{"formula": "CoGaTaS5", "sg": "P3m1", "xc": "r²SCAN+rVV10", "density [g/cm³]": 5.33, "energy above competing phases [meV/atom]": 59, "cohesive energy [eV/atom]": 4.79, "states at Fermi level [per eV per atom]": 0.30}
{"formula": "NiFeAl2S5", "sg": "R3m, No. 160", "xc": "r²SCAN+rVV10", "density [g/cm³]": 3.29, "energy above competing phases [meV/atom]": 48, "cohesive energy [eV/atom]": 4.52}
{"formula": "V3GaC2", "sg": "P6_3/mmc, No. 194", "xc": "DFT-r2SCAN", "density [g/cm³]": 6.31, "energy above competing phases [meV/atom]": -4, "cohesive energy [eV/atom]": 5.95, "states at Fermi level [per eV per atom]": 0.57}
{"formula": "Zr4W3Os9", "sg": "Pm-3m", "xc": "DFT-r2SCAN", "density [g/cm³]": 16.88, "energy above competing phases [meV/atom]": 383, "cohesive energy [eV/atom]": 7.43, "states at Fermi level [per eV per atom]": 0.96}
{"formula": "Ba2HfIrO6", "sg": "P-3m1, No. 164", "xc": "DFT-r2SCAN", "density [g/cm³]": 8.73, "energy above competing phases [meV/atom]": 1, "cohesive energy [eV/atom]": 6.22, "states at Fermi level [per eV per atom]": 0.24}
{"formula": "Cu3(PO4)2", "sg": "P-1, No. 2", "xc": "r²SCAN+rVV10", "density [g/cm³]": 4.54, "energy above competing phases [meV/atom]": -17, "cohesive energy [eV/atom]": 4.96}
{"formula": "TiVGe", "sg": "I4/mmm, No. 139", "xc": "revTPSS", "density [g/cm³]": 6.44, "states at Fermi level [per eV per atom]": 0.53}
{"formula": "LaTa5N4", "sg": "P6_3/mmc, No. 194", "xc": "DFT-r2SCAN", "density [g/cm³]": 13.72, "energy above competing phases [meV/atom]": 169, "cohesive energy [eV/atom]": 7.34, "states at Fermi level [per eV per atom]": 0.32}
{"formula": "MnV4O5", "sg": "C2/m, No. 12", "xc": "r²SCAN+U", "density [g/cm³]": 5.52, "energy above competing phases [meV/atom]": 30}
{"formula": "Ti11B18C2", "sg": "P-6m2, No. 187", "xc": "DFT-r2SCAN", "density [g/cm³]": 4.57, "energy above competing phases [meV/atom]": 4, "cohesive energy [eV/atom]": 6.84, "states at Fermi level [per eV per atom]": 0.12}
{"formula": "Ni3TiTe5", "sg": "P6_3mc, No. 186", "xc": "r²SCAN+rVV10", "density [g/cm³]": 7.76, "energy above competing phases [meV/atom]": 108, "cohesive energy [eV/atom]": 3.89, "states at Fermi level [per eV per atom]": 0.57}
{"formula": "Nb2Mn4Al3C3", "sg": "Cmcm, No. 63", "xc": "DFT-r2SCAN", "density [g/cm³]": 6.03, "energy above competing phases [meV/atom]": 53, "cohesive energy [eV/atom]": 5.29, "states at Fermi level [per eV per atom]": 0.37}
{"formula": "InBS3", "sg": "P-1, No. 2", "xc": "r²SCAN+rVV10", "density [g/cm³]": 3.78, "energy above competing phases [meV/atom]": 20, "cohesive energy [eV/atom]": 4.24}
{"formula": "PdScAlTe5", "sg": "P3m1", "xc": "r²SCAN+rVV10", "density [g/cm³]": 5.96, "energy above competing phases [meV/atom]": 14, "cohesive energy [eV/atom]": 3.85, "states at Fermi level [per eV per atom]": 0.17}
{"formula": "Ba2Fe2Zn2GeAs3", "sg": "Pm, No. 6", "xc": "DFT-r2SCAN", "density [g/cm³]": 6.08, "energy above competing phases [meV/atom]": 93, "cohesive energy [eV/atom]": 3.50, "states at Fermi level [per eV per atom]": 0.20}
{"formula": "Mg2V3S5", "sg": "C2/c, No. 15", "xc": "DFT-r2SCAN", "density [g/cm³]": 3.63, "energy above competing phases [meV/atom]": 38, "cohesive energy [eV/atom]": 4.64}
{"formula": "Cr2SiOSe4", "sg": "R3m, No. 160", "xc": "r²SCAN+rVV10", "density [g/cm³]": 4.60, "energy above competing phases [meV/atom]": 58, "cohesive energy [eV/atom]": 4.38}
{"formula": "Li2AsF", "sg": "Cmcm, No. 63", "case": "ISPIN = 1", "xc": "r²SCAN+rVV10", "density [g/cm³]": 2.45, "cohesive energy [eV/atom]": 3.34}
{"formula": "SrNd2ZnO5", "sg": "P4/ncc", "case": "no spin", "xc": "DFT-r2SCAN", "density [g/cm³]": 6.72}
{"formula": "Mn4Co4BeAl5", "sg": "Cmmm, No. 65", "xc": "DFT-r2SCAN", "density [g/cm³]": 5.91, "cohesive energy [eV/atom]": 4.13, "states at Fermi level [per eV per atom]": 0.341}
{"formula": "Ba3Sn3N4", "sg": "P2_1/c, No. 14", "xc": "DFT-r2SCAN", "density [g/cm³]": 5.32, "energy above competing phases [meV/atom]": 54, "cohesive energy [eV/atom]": 4.07, "states at Fermi level [per eV per atom]": 0.13}
{"formula": "PrZn3MnN4", "sg": "P2/m, No. 10", "xc": "DFT-r2SCAN", "density [g/cm³]": 6.70, "energy above competing phases [meV/atom]": 36, "states at Fermi level [per eV per atom]": 0.06}
{"formula": "NiPd5In2", "sg": "P4/mmm", "xc": "DFT-r2SCAN", "density [g/cm³]": 10.96, "energy above competing phases [meV/atom]": 40, "cohesive energy [eV/atom]": 4.17, "states at Fermi level [per eV per atom]": 0.42}
{"formula": "CaLaTiNbO6", "sg": "Cc", "xc": "DFT-r2SCAN", "density [g/cm³]": 5.60, "energy above competing phases [meV/atom]": 78, "cohesive energy [eV/atom]": 6.70, "states at Fermi level [per eV per atom]": 0.31}
{"formula": "GdTiO3", "sg": "Cmcm, No. 63", "xc": "r²SCAN+U", "density [g/cm³]": 7.28, "energy above competing phases [meV/atom]": 20}
{"formula": "Zn2SnSb2", "sg": "Cmcm", "xc": "r²SCAN+rVV10", "density [g/cm³]": 5.84, "energy above competing phases [meV/atom]": 38, "cohesive energy [eV/atom]": 2.51, "states at Fermi level [per eV per atom]": 0.05}
{"formula": "ZrNb2Fe4Co", "sg": "R3m", "xc": "DFT-r2SCAN", "density [g/cm³]": 8.08, "energy above competing phases [meV/atom]": 80, "cohesive energy [eV/atom]": 5.30, "states at Fermi level [per eV per atom]": 0.84}
{"formula": "Sc6Si", "sg": "P6_3/mmc, No. 194", "xc": "DFT-r2SCAN", "density [g/cm³]": 3.04, "energy above competing phases [meV/atom]": 118, "cohesive energy [eV/atom]": 4.31, "states at Fermi level [per eV per atom]": 0.70}
{"formula": "Y4InAl3", "sg": "P4/mmm, No. 123", "xc": "DFT-r2SCAN", "density [g/cm³]": 4.74, "energy above competing phases [meV/atom]": 58, "cohesive energy [eV/atom]": 4.19, "states at Fermi level [per eV per atom]": 0.33}
{"formula": "Sr2LaGaS5", "sg": "Pnma", "xc": "DFT-r2SCAN", "density [g/cm³]": 4.06, "energy above competing phases [meV/atom]": 56, "cohesive energy [eV/atom]": 4.80}
{"formula": "W2S5", "sg": "R-3m, No. 166", "xc": "r²SCAN+rVV10", "density [g/cm³]": 6.71, "energy above competing phases [meV/atom]": 289, "cohesive energy [eV/atom]": 5.09, "states at Fermi level [per eV per atom]": 0.39}
{"formula": "Ga9As8N", "sg": "P1, No. 1", "xc": "DFT-r2SCAN", "density [g/cm³]": 5.41, "energy above competing phases [meV/atom]": 85, "cohesive energy [eV/atom]": 3.35}